Task: estimate the DD-PBE0 on HSE06 geometries result for the N$_\text{O}$–Zn$_\text{Al}$ center in α-Al$_2$O$_3$ (space group R$\bar{3}$c, #167) (charge 0, spin 1, about C1 symmetry, nucleus: Al with 5 O at 1.84 to 1.96 Å and 1 N at 1.94 Å, 1.94 Å from the atom with the most spin) (remark: the isotropic part lacks core polarization).
Answer: ²⁷Al isotropic hyperfine coupling constant -13.6 MHz and ²⁷Al anisotropic hyperfine constant b (A∥ = a + 2b) 2.40 MHz

Task: estimate the PBEsol on HSE06 geometries result for the Hg$_\text{Al}$ defect in wurtzite AlN (charge 0, spin 1/2, about C3v symmetry, nucleus: Al with 4 N at 1.89 to 1.90 Å, 2.78 Å from the atom with the most spin) (remark: the isotropic part lacks core polarization).
Answer: ²⁷Al isotropic hyperfine coupling constant 3.89 MHz and ²⁷Al anisotropic hyperfine constant b (A∥ = a + 2b) 0.37 MHz